[RPBE//rev-vdW-DF2] Ru(Me-amd)2(CO)2 adsorbed on Ru(10-15) precovered with 11.8 H per nm², 1.69 nm² cell, Me-amd: N,N'-dimethylacetamidinate (remark: the same calculation in rev-vdW-DF2 missed its lab check on clean surfaces; an adsorbed state may be short-lived): energy of adsorption (negative = exothermic) = 0.05 eV, adsorption energy difference from the bare surface (positive if weaker) = 1.94 eV